Computed values

Compound & Space group & Functional & Result \\
\hline
Li$_{2}$SiN$_{4}$S & I-4 & r²SCAN & average volume per atom 9.4 Å3/atom \\
W$_{2}$IrAl$_{2}$ & I4/mmm & r²SCAN & net magnetic moment μ 0.00 Bohr magnetons per atom \\
Zn$_{2}$Ge$_{5}$N$_{8}$ & Cmc2$_{1}$ & r²SCAN & average volume per atom 11.7 Å3/atom \\
Ca$_{8}$Cr$_{3}$RhV$_{4}$O$_{24}$ & P-1 & r²SCAN & density 4.55 g/cm3; energy relative to the most stable decomposition products 42 meV/atom; cohesive energy of the solid 5.80 eV atom⁻¹ \\
ordered Ga$_{0.5}$Al$_{0.5}$BO$_{3}$ & P2/c & r²SCAN & K$_{0}$ 178 GPa \\
LiHf$_{3}$N$_{4}$ & I-43m & r²SCAN & calculated VBM–CBM gap 0.00 eV \\
MgRu$_{2}$Ir$_{3}$ & P4/mmm & r²SCAN & G-modulus 159 GPa; Young's modulus E 396 GPa \\
RuTeSe & Pca2$_{1}$ & HSE06 with spin-orbit coupling & overall proportion of CBM spin polarization along one axis from HSE06 84 %; ΔE$_{valley}$ (VBM, HSE06) 0.000 meV; E$_{g}$^dir − E$_{g}$ (HSE06+SOC) 0.22 eV \\